Computed values

One impact of a neutral 50 eV Kr atom on dimerized Si0.5Ge0.5(100) (2×1) with one Cl adsorbed on every dimer atom (perpendicular incidence, path 0.53 Å from Cl lying 2.0 Å above the top and 1.22 Å from Ge lying at the top itself, slab temperature 0 K) was studied in r2SCAN molecular dynamics (remark: not checked against measurements; the slab is thin for this impact; one trajectory, not a mean), where its exit energy of the reflected Kr equals 2.06 eV, its percentage of initial kinetic energy retained by the reflected krypton equals 4.1 %, its polar exit angle θf of scattered Kr, measured from the normal equals 25 ° and its change in flight direction of the Kr projectile on reflection equals 155 °.